Calculated properties

We ran PBE+D3(BJ) on a neutral Mg-on-Al antisite in trigonal Al₂MgO₆Si (P3̄m1, #164) (supercell size: 40 atoms) and found that its mean outward shift of the defect site's first shell of neighbours is 0.104 Å and its largest shift of a host atom is 0.113 Å.

We ran MACE-MPA-0 (machine-learned potential) on a (100) slab of orthorhombic CoNiSi₄ (Pmmn, #59) (3.8 Å thick layer) and found that its surface energy is 1.46 J/m2.